Relaxed structures from a DFT study of H2O adsorbed on Al/Cu-terminated η2-CuAl(001) (axes b < c < a)

They can include metastable forms and reference structures, such as a clean host or a free molecule. Learned potentials proposed many of the starting structures, and made any amorphous part.

A slab (Al60Cu55H2O), relaxed in rev-vdW-DF2 with the first 80 atoms held:
118
Lattice="11.861 0 0 -5.7262 10.3872 0 0 0 27.5" pbc="T T F"
Al 3.222 1.439 6
Cu 5.719 1.651 6.026
Al -0.295 3.516 6
Cu 2.202 3.728 6.026
Al 8.048 5.594 6
Cu -1.315 5.806 6.026
Al 4.531 7.671 6
Cu 7.028 7.883 6.026
Al 1.013 9.749 6
Cu 3.511 9.961 6.026
Al 8.217 1.863 6.053
Al 4.699 3.94 6.053
Al 1.182 6.018 6.053
Al -2.335 8.095 6.053
Al 6.008 10.173 6.053
Cu 1.074 1.818 7.314
Cu 9.417 3.895 7.314
Cu 5.9 5.973 7.314
Cu 2.382 8.05 7.314
Cu -1.135 10.128 7.314
Cu 10.333 1.429 7.399
Cu 6.815 3.507 7.399
Cu 3.298 5.584 7.399
Cu -0.219 7.662 7.399
Cu -3.737 9.739 7.399
Al 5.745 1.694 8.638
Al 2.228 3.772 8.638
Al -1.29 5.849 8.638
Al 7.054 7.926 8.638
Al 3.536 10.004 8.638
Al 2.954 0.985 8.86
Al -0.563 3.063 8.86
Al 7.78 5.14 8.86
Al 4.263 7.217 8.86
Al 0.745 9.295 8.86
Al 0.163 0.276 9.083
Al 8.507 2.353 9.083
Al 4.989 4.431 9.083
Al 1.472 6.508 9.083
Al -2.046 8.586 9.083
Cu 7.436 0.541 10.321
Cu 3.919 2.618 10.321
Cu 0.401 4.696 10.321
Cu -3.116 6.773 10.321
Cu 5.227 8.851 10.321
Cu 4.834 0.152 10.406
Cu 1.317 2.229 10.406
Cu -2.201 4.307 10.406
Cu 6.143 6.384 10.406
Cu 2.625 8.462 10.406
Al 9.552 0.107 11.668
Cu 0.189 0.319 11.694
Al 2.686 0.531 11.72
Al 6.035 2.185 11.668
Cu 8.532 2.397 11.694
Al -0.832 2.608 11.72
Al 2.517 4.262 11.668
Cu 5.015 4.474 11.694
Al 7.512 4.686 11.72
Al -1 6.34 11.668
Cu 1.497 6.551 11.694
Al 3.995 6.763 11.72
Al -4.518 8.417 11.668
Cu -2.02 8.629 11.694
Al 0.477 8.841 11.72
Cu 7.404 0.486 12.982
Cu 3.886 2.564 12.982
Cu 0.369 4.641 12.982
Cu -3.148 6.718 12.982
Cu 5.195 8.796 12.982
Cu 4.802 0.097 13.067
Cu 1.284 2.175 13.067
Cu -2.233 4.252 13.067
Cu 6.111 6.33 13.067
Cu 2.593 8.407 13.067
Al 0.214 0.362 14.305
Al 8.557 2.44 14.305
Al 5.04 4.517 14.305
Al 1.523 6.595 14.305
Al -1.995 8.672 14.305
Al 5.787 1.758 14.536
Al 2.268 3.838 14.538
Al -1.253 5.919 14.537
Al 7.091 7.989 14.538
Al 3.568 10.062 14.55
Al 4.306 7.251 14.747
Al 0.754 9.348 14.742
Al 2.984 1.041 14.756
Al -0.527 3.128 14.776
Al 7.817 5.19 14.754
Cu 10.255 1.302 16.059
Cu 6.734 3.377 16.067
Cu 3.212 5.455 16.076
Cu -0.294 7.524 16.076
Cu -3.811 9.605 16.065
Cu 7.711 0.98 16.189
Cu 4.187 3.067 16.186
Cu 0.661 5.14 16.199
Cu -2.857 7.226 16.191
Cu 5.473 9.297 16.166
Al 0.623 1.032 17.062
Al 8.936 3.104 17.095
Al 5.416 5.167 17.113
Al 1.908 7.249 17.149
Al -1.613 9.316 17.115
Cu 0.841 9.46 17.242
Cu 3.066 1.154 17.263
Al 5.539 1.316 17.317
Cu -0.473 3.219 17.309
Al 2.013 3.404 17.327
Cu 7.869 5.317 17.26
Al -1.517 5.477 17.321
Cu 4.356 7.389 17.254
Al 6.816 7.566 17.324
Al 3.31 9.643 17.411
H 10.067 0.862 18.976
O 3.912 10.378 19.185
H 4.627 9.799 19.53

A slab (Al60Cu55H2O), relaxed in rev-vdW-DF2 with the first 80 atoms held:
118
Lattice="11.861 0 0 -5.7262 10.3872 0 0 0 27.5" pbc="T T F"
Al 3.222 1.439 6
Cu 5.719 1.651 6.026
Al -0.295 3.516 6
Cu 2.202 3.728 6.026
Al 8.048 5.594 6
Cu -1.315 5.806 6.026
Al 4.531 7.671 6
Cu 7.028 7.883 6.026
Al 1.013 9.749 6
Cu 3.511 9.961 6.026
Al 8.217 1.863 6.053
Al 4.699 3.94 6.053
Al 1.182 6.018 6.053
Al -2.335 8.095 6.053
Al 6.008 10.173 6.053
Cu 1.074 1.818 7.314
Cu 9.417 3.895 7.314
Cu 5.9 5.973 7.314
Cu 2.382 8.05 7.314
Cu -1.135 10.128 7.314
Cu 10.333 1.429 7.399
Cu 6.815 3.507 7.399
Cu 3.298 5.584 7.399
Cu -0.219 7.662 7.399
Cu -3.737 9.739 7.399
Al 5.745 1.694 8.638
Al 2.228 3.772 8.638
Al -1.29 5.849 8.638
Al 7.054 7.926 8.638
Al 3.536 10.004 8.638
Al 2.954 0.985 8.86
Al -0.563 3.063 8.86
Al 7.78 5.14 8.86
Al 4.263 7.217 8.86
Al 0.745 9.295 8.86
Al 0.163 0.276 9.083
Al 8.507 2.353 9.083
Al 4.989 4.431 9.083
Al 1.472 6.508 9.083
Al -2.046 8.586 9.083
Cu 7.436 0.541 10.321
Cu 3.919 2.618 10.321
Cu 0.401 4.696 10.321
Cu -3.116 6.773 10.321
Cu 5.227 8.851 10.321
Cu 4.834 0.152 10.406
Cu 1.317 2.229 10.406
Cu -2.201 4.307 10.406
Cu 6.143 6.384 10.406
Cu 2.625 8.462 10.406
Al 9.552 0.107 11.668
Cu 0.189 0.319 11.694
Al 2.686 0.531 11.72
Al 6.035 2.185 11.668
Cu 8.532 2.397 11.694
Al -0.832 2.608 11.72
Al 2.517 4.262 11.668
Cu 5.015 4.474 11.694
Al 7.512 4.686 11.72
Al -1 6.34 11.668
Cu 1.497 6.551 11.694
Al 3.995 6.763 11.72
Al -4.518 8.417 11.668
Cu -2.02 8.629 11.694
Al 0.477 8.841 11.72
Cu 7.404 0.486 12.982
Cu 3.886 2.564 12.982
Cu 0.369 4.641 12.982
Cu -3.148 6.718 12.982
Cu 5.195 8.796 12.982
Cu 4.802 0.097 13.067
Cu 1.284 2.175 13.067
Cu -2.233 4.252 13.067
Cu 6.111 6.33 13.067
Cu 2.593 8.407 13.067
Al 0.214 0.362 14.305
Al 8.557 2.44 14.305
Al 5.04 4.517 14.305
Al 1.523 6.595 14.305
Al -1.995 8.672 14.305
Al 5.783 1.762 14.537
Al 2.263 3.838 14.539
Al -1.25 5.916 14.534
Al 7.095 7.989 14.54
Al 3.577 10.07 14.536
Al -0.52 3.101 14.748
Al 7.793 5.196 14.748
Al 2.989 1.037 14.758
Al 4.291 7.273 14.758
Al 0.779 9.351 14.76
Cu 10.253 1.297 16.073
Cu 6.739 3.372 16.073
Cu 3.221 5.452 16.07
Cu -0.298 7.528 16.064
Cu -3.815 9.608 16.069
Cu 7.704 0.995 16.191
Cu 4.177 3.067 16.187
Cu 0.656 5.148 16.191
Cu -2.843 7.215 16.191
Cu 5.496 9.293 16.188
Al 0.593 1.007 17.116
Al 8.95 3.104 17.13
Al 5.422 5.16 17.115
Al 1.907 7.244 17.106
Al -1.611 9.323 17.104
Cu 3.049 1.154 17.268
Al 5.521 1.321 17.314
Cu -0.464 3.229 17.252
Al 1.995 3.402 17.325
Cu 7.878 5.307 17.251
Cu 4.365 7.382 17.267
Al 6.843 7.544 17.326
Cu 0.845 9.463 17.267
Al 3.318 9.627 17.314
Al -1.493 5.503 17.379
O -1.247 5.952 19.338
H -2.139 6.03 19.743
H -0.792 5.197 19.772

A slab (Al60Cu55H2O), relaxed in rev-vdW-DF2 with the first 80 atoms held:
118
Lattice="11.861 0 0 -5.7262 10.3872 0 0 0 27.5" pbc="T T F"
Al 3.222 1.439 6
Cu 5.719 1.651 6.026
Al -0.295 3.516 6
Cu 2.202 3.728 6.026
Al 8.048 5.594 6
Cu -1.315 5.806 6.026
Al 4.531 7.671 6
Cu 7.028 7.883 6.026
Al 1.013 9.749 6
Cu 3.511 9.961 6.026
Al 8.217 1.863 6.053
Al 4.699 3.94 6.053
Al 1.182 6.018 6.053
Al -2.335 8.095 6.053
Al 6.008 10.173 6.053
Cu 1.074 1.818 7.314
Cu 9.417 3.895 7.314
Cu 5.9 5.973 7.314
Cu 2.382 8.05 7.314
Cu -1.135 10.128 7.314
Cu 10.333 1.429 7.399
Cu 6.815 3.507 7.399
Cu 3.298 5.584 7.399
Cu -0.219 7.662 7.399
Cu -3.737 9.739 7.399
Al 5.745 1.694 8.638
Al 2.228 3.772 8.638
Al -1.29 5.849 8.638
Al 7.054 7.926 8.638
Al 3.536 10.004 8.638
Al 2.954 0.985 8.86
Al -0.563 3.063 8.86
Al 7.78 5.14 8.86
Al 4.263 7.217 8.86
Al 0.745 9.295 8.86
Al 0.163 0.276 9.083
Al 8.507 2.353 9.083
Al 4.989 4.431 9.083
Al 1.472 6.508 9.083
Al -2.046 8.586 9.083
Cu 7.436 0.541 10.321
Cu 3.919 2.618 10.321
Cu 0.401 4.696 10.321
Cu -3.116 6.773 10.321
Cu 5.227 8.851 10.321
Cu 4.834 0.152 10.406
Cu 1.317 2.229 10.406
Cu -2.201 4.307 10.406
Cu 6.143 6.384 10.406
Cu 2.625 8.462 10.406
Al 9.552 0.107 11.668
Cu 0.189 0.319 11.694
Al 2.686 0.531 11.72
Al 6.035 2.185 11.668
Cu 8.532 2.397 11.694
Al -0.832 2.608 11.72
Al 2.517 4.262 11.668
Cu 5.015 4.474 11.694
Al 7.512 4.686 11.72
Al -1 6.34 11.668
Cu 1.497 6.551 11.694
Al 3.995 6.763 11.72
Al -4.518 8.417 11.668
Cu -2.02 8.629 11.694
Al 0.477 8.841 11.72
Cu 7.404 0.486 12.982
Cu 3.886 2.564 12.982
Cu 0.369 4.641 12.982
Cu -3.148 6.718 12.982
Cu 5.195 8.796 12.982
Cu 4.802 0.097 13.067
Cu 1.284 2.175 13.067
Cu -2.233 4.252 13.067
Cu 6.111 6.33 13.067
Cu 2.593 8.407 13.067
Al 0.214 0.362 14.305
Al 8.557 2.44 14.305
Al 5.04 4.517 14.305
Al 1.523 6.595 14.305
Al -1.995 8.672 14.305
Al 5.785 1.76 14.538
Al 2.265 3.842 14.537
Al -1.252 5.912 14.538
Al 7.086 7.985 14.55
Al 3.578 10.068 14.536
Al 7.823 5.173 14.747
Al 4.271 7.271 14.742
Al 2.99 1.051 14.777
Al -0.527 3.112 14.754
Al 0.776 9.351 14.756
Cu 10.251 1.3 16.067
Cu 6.729 3.378 16.076
Cu 3.224 5.447 16.076
Cu -0.294 7.527 16.066
Cu -3.815 9.611 16.059
Cu 7.704 0.989 16.185
Cu 4.179 3.062 16.199
Cu 0.661 5.148 16.191
Cu -2.87 7.219 16.165
Cu 5.503 9.29 16.189
Al 0.592 1.026 17.095
Al 8.934 3.089 17.114
Al 5.425 5.171 17.15
Al 1.905 7.239 17.115
Al -1.586 9.342 17.062
Cu 4.359 7.382 17.242
Cu 3.045 1.142 17.31
Al 5.531 1.326 17.327
Cu -0.474 3.24 17.261
Al 2.001 3.399 17.322
Cu 7.873 5.311 17.254
Al -1.527 5.488 17.324
Cu 0.858 9.463 17.263
Al 3.33 9.626 17.317
Al 6.828 7.566 17.41
H -3.996 9.17 18.972
O -4.429 8.301 19.183
H -3.719 7.718 19.532
